We ran r²SCAN on interstitial F in Ti5VC6 (space group C2/m) (remark: with one C atom pushed out of its site) and found that its relaxation volume of one F interstitial is 11.4 Å3.
We ran r²SCAN on AlGe (space group No. 14) and found that its calculated minimum direct band gap is 0.84 eV and its calculated Eg (with SOC) is 0.60 eV.
When Co3Mn (space group No. 225) is calculated with r²SCAN, the theoretical density is 8.36 g/cm³, the decomposition energy ΔEd (compound minus competing phases) is 18 meV atom⁻¹, the atomisation energy per atom is 4.45 eV/atom and the total density of states (TDOS) at EF is 0.65 per eV per atom.
When In3CrF6 (space group Pmn21) is calculated with r²SCAN+U, the shear elastic modulus is 9 GPa and the Young's modulus (Y) is 23 GPa.